Computed values

gaseous Mg(OH)(acac), name: (acetylacetonato)(hydroxo)magnesium
functional: ωB97M-V without VV10//ωB97X-D3(BJ)
remark: not checked against measurements
mean static electronic polarizability: 14.0 Å³